Computed values

crystal, space group, method, magnetization M [Bohr magnetons per atom]
monoclinic BONH2, #14, HSE06+D3, 0.00
Y4Zr3O12, C2/m, DFT-r2SCAN, 0.00
monoclinic In7Se2S7, #12, r2SCAN+rVV10, 0.00
tetragonal BaZrN2, #129, B3LYP, 0.00